Relaxed structures from a DFT study of SiH3Cl adsorbed on Si-terminated Mo3Si(110) precovered with 17.0 O per nm²

They can include metastable forms and reference structures, such as a clean host or a free molecule. Learned potentials proposed many of the starting structures, and made any amorphous part.

A slab (ClH3Mo48O23Si25), relaxed in rev-vdW-DF2 with the first 32 atoms held:
100
Lattice="11.9807 0 0 -3.9936 11.2955 0 0 0 25" pbc="T T F"
Si 5.99 0 6
Si 9.984 1.412 6
Si 1.997 2.824 6
Si 5.99 4.236 6
Si -1.997 5.648 6
Si 1.997 7.06 6
Si 5.99 8.472 6
Si -1.997 9.884 6
Mo 0.499 0.706 6.865
Mo 3.494 0.706 6.865
Mo -0.499 3.53 6.865
Mo 8.486 3.53 6.865
Mo 4.493 6.354 6.865
Mo 7.488 6.354 6.865
Mo 0.499 9.178 6.865
Mo 3.494 9.178 6.865
Mo 7.987 0.706 7.729
Mo 5.99 2.118 7.729
Mo 3.994 3.53 7.729
Mo 1.997 4.942 7.729
Mo 0 6.354 7.729
Mo -1.997 7.766 7.729
Mo 7.987 9.178 7.729
Mo 5.99 10.589 7.729
Mo 1.498 2.118 8.594
Mo 10.483 2.118 8.594
Mo 6.489 4.942 8.594
Mo 9.485 4.942 8.594
Mo 2.496 7.766 8.594
Mo 5.491 7.766 8.594
Mo -1.498 10.589 8.594
Mo 1.498 10.589 8.594
Si 7.983 11.25 9.341
Si 4.011 1.383 9.433
Si 4.046 5.596 9.417
Si -0.056 8.486 9.429
Si 4.052 9.921 9.398
Si 8.041 2.838 9.528
Si -0.055 4.339 9.456
Si 7.975 7.057 9.469
Mo 6.569 0.726 10.31
Mo 2.516 3.589 10.293
Mo 1.516 6.319 10.262
Mo 9.537 0.645 10.412
Mo 5.479 3.427 10.411
Mo 6.528 9.22 10.384
Mo -1.484 6.476 10.468
Mo -2.56 9.264 10.619
Mo 0.043 2.225 10.926
Mo 4.008 7.716 10.979
Mo 2.065 9.189 11.006
Mo 2.021 0.79 11.098
Mo 0.053 10.546 11.194
Mo 10.084 3.604 11.418
Mo 5.858 6.216 11.38
Mo 7.957 4.811 11.467
Mo 3.316 5.002 12.007
Mo 8.099 7.553 12.039
Mo 4.386 10.389 12.017
O 10.982 0.808 12.073
Mo 4.383 1.874 12.104
Mo 7.679 1.918 12.115
Mo 0.663 4.966 12.077
Mo -0.049 7.747 12.104
O -3.007 10.734 12.103
O -1.188 9.336 12.487
Mo 7.285 10.151 12.735
O 2.549 1.472 13.042
Si -1.837 6.041 13.016
O 4.624 0.057 13.085
Si 1.384 2.633 13.129
Si 5.725 3.745 13.087
O 9.516 2.396 13.176
O 7.352 3.71 13.205
O 5.024 5.21 13.172
O 8.529 5.861 13.209
O 6.439 7.122 13.211
O -1.1 4.605 13.268
Si 5.018 7.936 13.291
Si 2.067 10.589 13.25
O 1.246 6.722 13.373
Si 2.432 7.897 13.373
O 7.354 0.307 13.536
O 2.038 4.112 13.489
O 5.407 9.492 13.627
Si 10.775 1.471 13.689
O 8.456 8.747 13.701
O 4.919 2.618 13.911
O -1.289 7.333 13.952
Si -1.897 8.962 14.101
O 0.163 2.247 14.158
O 1.928 9.264 14.226
O 3.774 7.422 14.251
O 10.775 0.015 14.361
O -1.449 9.85 15.255
H 9.955 2.139 15.737
Cl 8.953 4.797 16.268
H -0.392 3.657 16.736
Si 10.176 3.212 16.766
H 9.765 2.679 18.087

A slab (ClH3Mo48O23Si25), relaxed in rev-vdW-DF2 with the first 32 atoms held:
100
Lattice="11.9807 0 0 -3.9936 11.2955 0 0 0 25" pbc="T T F"
Si 5.99 0 6
Si 9.984 1.412 6
Si 1.997 2.824 6
Si 5.99 4.236 6
Si -1.997 5.648 6
Si 1.997 7.06 6
Si 5.99 8.472 6
Si -1.997 9.884 6
Mo 0.499 0.706 6.865
Mo 3.494 0.706 6.865
Mo -0.499 3.53 6.865
Mo 8.486 3.53 6.865
Mo 4.493 6.354 6.865
Mo 7.488 6.354 6.865
Mo 0.499 9.178 6.865
Mo 3.494 9.178 6.865
Mo 7.987 0.706 7.729
Mo 5.99 2.118 7.729
Mo 3.994 3.53 7.729
Mo 1.997 4.942 7.729
Mo 0 6.354 7.729
Mo -1.997 7.766 7.729
Mo 7.987 9.178 7.729
Mo 5.99 10.589 7.729
Mo 1.498 2.118 8.594
Mo 10.483 2.118 8.594
Mo 6.489 4.942 8.594
Mo 9.485 4.942 8.594
Mo 2.496 7.766 8.594
Mo 5.491 7.766 8.594
Mo -1.498 10.589 8.594
Mo 1.498 10.589 8.594
Si 7.983 11.25 9.341
Si 4.011 1.383 9.433
Si 4.046 5.596 9.417
Si -0.056 8.486 9.429
Si 4.053 9.921 9.399
Si 8.041 2.838 9.528
Si -0.055 4.34 9.456
Si 7.975 7.057 9.47
Mo 6.569 0.726 10.31
Mo 2.516 3.589 10.293
Mo 1.516 6.319 10.262
Mo 9.536 0.645 10.412
Mo 5.479 3.427 10.411
Mo 6.528 9.22 10.384
Mo -1.484 6.476 10.469
Mo -2.561 9.264 10.619
Mo 0.043 2.226 10.926
Mo 4.008 7.716 10.979
Mo 2.065 9.189 11.006
Mo 2.021 0.79 11.098
Mo 0.053 10.546 11.194
Mo 10.085 3.604 11.419
Mo 5.858 6.216 11.38
Mo 7.957 4.811 11.467
Mo 3.316 5.002 12.007
Mo 8.098 7.553 12.04
Mo 4.385 10.389 12.017
O 10.981 0.807 12.072
Mo 4.383 1.874 12.104
Mo 7.679 1.917 12.116
Mo 0.663 4.967 12.078
Mo -0.049 7.747 12.105
O -3.007 10.735 12.104
O -1.188 9.336 12.486
Mo 7.285 10.151 12.736
O 2.55 1.472 13.042
Si -1.838 6.041 13.017
O 4.624 0.057 13.085
Si 1.385 2.634 13.129
Si 5.725 3.745 13.088
O 9.516 2.396 13.178
O 7.352 3.71 13.206
O 5.024 5.21 13.172
O 8.528 5.861 13.209
O 6.439 7.122 13.211
O -1.1 4.605 13.268
Si 5.017 7.936 13.291
Si 2.067 10.588 13.25
O 1.246 6.722 13.373
Si 2.432 7.896 13.373
O 7.354 0.307 13.537
O 2.038 4.112 13.489
O 5.408 9.492 13.628
Si 10.776 1.471 13.685
O 8.456 8.747 13.702
O 4.919 2.618 13.911
O -1.288 7.334 13.952
Si -1.897 8.963 14.101
O 0.164 2.247 14.157
O 1.927 9.264 14.226
O 3.775 7.422 14.252
O 10.773 0.017 14.362
O -1.449 9.852 15.254
H 9.96 2.175 15.761
Cl 8.972 4.842 16.279
H -0.361 3.708 16.695
Si 10.208 3.263 16.767
H 9.833 2.752 18.108

A slab (ClH3Mo48O23Si25), relaxed in rev-vdW-DF2 with the first 32 atoms held:
100
Lattice="11.9807 0 0 -3.9936 11.2955 0 0 0 25" pbc="T T F"
Si 5.99 0 6
Si 9.984 1.412 6
Si 1.997 2.824 6
Si 5.99 4.236 6
Si -1.997 5.648 6
Si 1.997 7.06 6
Si 5.99 8.472 6
Si -1.997 9.884 6
Mo 0.499 0.706 6.865
Mo 3.494 0.706 6.865
Mo -0.499 3.53 6.865
Mo 8.486 3.53 6.865
Mo 4.493 6.354 6.865
Mo 7.488 6.354 6.865
Mo 0.499 9.178 6.865
Mo 3.494 9.178 6.865
Mo 7.987 0.706 7.729
Mo 5.99 2.118 7.729
Mo 3.994 3.53 7.729
Mo 1.997 4.942 7.729
Mo 0 6.354 7.729
Mo -1.997 7.766 7.729
Mo 7.987 9.178 7.729
Mo 5.99 10.589 7.729
Mo 1.498 2.118 8.594
Mo 10.483 2.118 8.594
Mo 6.489 4.942 8.594
Mo 9.485 4.942 8.594
Mo 2.496 7.766 8.594
Mo 5.491 7.766 8.594
Mo -1.498 10.589 8.594
Mo 1.498 10.589 8.594
Si 7.986 11.254 9.347
Si 3.997 1.384 9.434
Si -0.064 4.324 9.412
Si 4.037 5.609 9.398
Si 4.054 9.913 9.398
Si 8.021 2.822 9.489
Si 7.961 7.021 9.494
Si -0.074 8.474 9.45
Mo 6.541 0.747 10.32
Mo 2.545 3.584 10.287
Mo 1.468 6.322 10.298
Mo 9.546 0.646 10.402
Mo 5.469 3.455 10.408
Mo 6.55 9.219 10.401
Mo -1.493 6.447 10.457
Mo -2.579 9.207 10.548
Mo 0.106 2.217 10.908
Mo 4.034 7.671 10.939
Mo 2 9.232 10.948
Mo 2.011 0.756 11.108
Mo 0.057 10.514 11.195
Mo 9.994 3.518 11.389
Mo 8.001 4.762 11.437
Mo 5.84 6.22 11.434
Mo 0.567 4.774 11.954
Mo 3.255 5.007 12.02
Mo 4.328 10.407 11.979
O 11.12 0.759 12.059
Mo 4.331 1.923 12.087
Mo 7.677 1.913 12.112
Mo 8.185 7.565 12.071
Mo -0.142 7.81 12.157
O -2.798 10.559 12.191
O 3.169 8.605 12.548
Mo 7.376 10.101 12.721
O 2.514 1.52 13.049
Si -1.773 5.958 13.018
O 4.499 0.091 13.095
Si 5.702 3.757 13.093
O 9.535 2.299 13.175
Si 1.363 2.674 13.192
O 7.327 3.705 13.212
O -1.093 4.496 13.248
O 4.978 5.216 13.21
O 8.585 5.813 13.155
O 6.517 7.064 13.252
Si 5.088 7.848 13.416
Si 1.977 10.753 13.359
O 1.959 4.193 13.518
O 5.457 9.439 13.52
O 7.311 0.397 13.557
O 1.27 7.136 13.582
Si 10.815 1.395 13.656
O 8.46 8.7 13.823
O 4.903 2.616 13.91
Si 2.469 8.097 14.017
O -1.327 7.161 14.115
Si -1.884 8.761 14.093
O 0.153 2.214 14.2
O 6.808 11.256 14.359
O 2.03 9.586 14.537
O 3.912 7.486 14.56
O -1.107 9.824 14.874
H 9.893 2.446 15.989
H -0.444 4.236 16.315
Cl 8.764 5.091 16.341
Si 10.229 3.685 16.749
H 10.212 3.399 18.206

A slab (ClH3Mo48O23Si25), relaxed in rev-vdW-DF2 with the first 32 atoms held:
100
Lattice="11.9807 0 0 -3.9936 11.2955 0 0 0 25" pbc="T T F"
Si 5.99 0 6
Si 9.984 1.412 6
Si 1.997 2.824 6
Si 5.99 4.236 6
Si -1.997 5.648 6
Si 1.997 7.06 6
Si 5.99 8.472 6
Si -1.997 9.884 6
Mo 0.499 0.706 6.865
Mo 3.494 0.706 6.865
Mo -0.499 3.53 6.865
Mo 8.486 3.53 6.865
Mo 4.493 6.354 6.865
Mo 7.488 6.354 6.865
Mo 0.499 9.178 6.865
Mo 3.494 9.178 6.865
Mo 7.987 0.706 7.729
Mo 5.99 2.118 7.729
Mo 3.994 3.53 7.729
Mo 1.997 4.942 7.729
Mo 0 6.354 7.729
Mo -1.997 7.766 7.729
Mo 7.987 9.178 7.729
Mo 5.99 10.59 7.729
Mo 1.498 2.118 8.594
Mo 10.483 2.118 8.594
Mo 6.49 4.942 8.594
Mo 9.485 4.942 8.594
Mo 2.496 7.766 8.594
Mo 5.491 7.766 8.594
Mo -1.498 10.59 8.594
Mo 1.498 10.59 8.594
Si 4.038 1.389 9.427
Si 8 2.853 9.444
Si 0.017 4.294 9.445
Si 4 5.598 9.438
Si 4.023 9.935 9.436
Si 7.982 11.252 9.354
Si 7.942 7.061 9.489
Si -0.02 8.514 9.451
Mo 2.502 3.554 10.294
Mo 1.469 6.302 10.332
Mo 9.525 0.652 10.391
Mo 6.619 0.764 10.372
Mo 5.451 3.479 10.391
Mo -1.484 6.375 10.353
Mo -2.594 9.166 10.456
Mo 6.475 9.273 10.457
Mo 0.049 2.163 10.925
Mo 4.01 7.693 10.981
Mo 2.058 0.695 11.1
Mo 10.05 3.553 11.065
Mo 2.124 9.19 11.219
Mo 8.007 4.891 11.292
Mo 5.867 6.194 11.348
Mo 0.105 10.665 11.251
Mo -0.238 7.839 11.988
O 10.947 0.743 12.148
Mo 4.323 1.989 12.119
Mo 7.818 2.249 12.084
Mo 3.222 4.955 12.079
Mo 8.192 7.517 12.074
Mo 0.608 4.886 12.201
O -2.78 10.495 12.292
Mo 7.294 10.038 12.696
Mo 4.92 10.978 12.652
Si 6.374 0.288 12.912
O 3.135 10.091 12.941
O 9.701 2.842 13.019
O 1.446 8.42 13.041
O -0.582 9.7 12.957
O 2.554 1.299 13.057
Si 1.306 2.373 13.131
Si 5.702 3.858 13.085
O 8.893 5.816 13.069
O 6.526 7.033 13.144
O 4.79 0.233 13.16
O 7.322 3.963 13.188
O 4.959 5.302 13.172
Si 2.738 7.415 13.237
Si -2.062 9.05 13.186
Si 5.145 7.984 13.292
Si -1.506 6.033 13.371
O 1.994 3.794 13.457
O 2.009 5.997 13.485
Si 10.649 1.661 13.634
O 7.431 1.149 13.818
O 4.896 2.735 13.918
O -1.243 7.605 13.914
O 8.439 8.765 13.868
O 5.784 9.379 13.85
O -0.549 4.906 13.954
O 9.873 0.44 14.319
O 0.146 1.954 14.253
O 3.915 7.656 14.371
H 9.857 2.939 15.732
Cl 9.3 5.741 16.258
Si 10.264 3.958 16.741
H -0.252 4.179 16.745
H 9.757 3.554 18.077

A slab (Mo48O23Si24), relaxed in rev-vdW-DF2 with the first 32 atoms held:
95
Lattice="11.9807 0 0 -3.9936 11.2955 0 0 0 25" pbc="T T F"
Si 5.99 0 6
Si 9.984 1.412 6
Si 1.997 2.824 6
Si 5.99 4.236 6
Si -1.997 5.648 6
Si 1.997 7.06 6
Si 5.99 8.472 6
Si -1.997 9.884 6
Mo 0.499 0.706 6.865
Mo 3.494 0.706 6.865
Mo -0.499 3.53 6.865
Mo 8.486 3.53 6.865
Mo 4.493 6.354 6.865
Mo 7.488 6.354 6.865
Mo 0.499 9.178 6.865
Mo 3.494 9.178 6.865
Mo 7.987 0.706 7.729
Mo 5.99 2.118 7.729
Mo 3.994 3.53 7.729
Mo 1.997 4.942 7.729
Mo 0 6.354 7.729
Mo -1.997 7.766 7.729
Mo 7.987 9.178 7.729
Mo 5.99 10.589 7.729
Mo 1.498 2.118 8.594
Mo 10.483 2.118 8.594
Mo 6.489 4.942 8.594
Mo 9.485 4.942 8.594
Mo 2.496 7.766 8.594
Mo 5.491 7.766 8.594
Mo -1.498 10.589 8.594
Mo 1.498 10.589 8.594
Si 7.983 11.25 9.34
Si 4.011 1.382 9.434
Si 4.047 5.595 9.418
Si -0.055 8.487 9.428
Si 4.052 9.921 9.399
Si 8.041 2.839 9.53
Si -0.056 4.34 9.456
Si 7.974 7.057 9.471
Mo 6.569 0.728 10.312
Mo 2.517 3.589 10.293
Mo 1.518 6.318 10.26
Mo 9.532 0.645 10.408
Mo 5.479 3.426 10.412
Mo 6.529 9.22 10.384
Mo -1.485 6.477 10.466
Mo -2.562 9.263 10.62
Mo 0.046 2.227 10.925
Mo 4.01 7.716 10.979
Mo 2.067 9.189 11.005
Mo 2.018 0.789 11.101
Mo 0.052 10.546 11.192
Mo 10.082 3.605 11.425
Mo 5.858 6.214 11.383
Mo 7.956 4.806 11.478
Mo 3.315 5.001 12.007
Mo 8.098 7.547 12.043
Mo 4.385 10.388 12.02
O 10.981 0.798 12.056
Mo 4.379 1.873 12.105
Mo 7.681 1.914 12.122
Mo 0.663 4.964 12.074
Mo -0.041 7.747 12.102
O -3.006 10.732 12.108
O -1.19 9.33 12.476
Mo 7.286 10.142 12.736
O 2.544 1.474 13.044
Si -1.837 6.044 13.004
O 4.619 0.056 13.085
Si 1.377 2.634 13.143
Si 5.723 3.742 13.089
O 9.517 2.386 13.202
O 7.349 3.706 13.213
O 5.022 5.208 13.173
O 8.533 5.855 13.224
O 6.439 7.118 13.213
O -1.103 4.606 13.257
Si 5.019 7.933 13.294
Si 2.062 10.586 13.252
O 1.248 6.719 13.368
Si 2.433 7.894 13.374
O 7.35 0.302 13.536
O 2.036 4.112 13.488
O 5.41 9.488 13.628
Si 10.789 1.459 13.654
O 8.459 8.742 13.703
O 4.913 2.615 13.91
O -1.285 7.332 13.946
Si -1.893 8.96 14.097
O 0.151 2.249 14.166
O 1.923 9.26 14.225
O 3.774 7.42 14.252
O 10.771 0.021 14.355
O -1.434 9.855 15.24
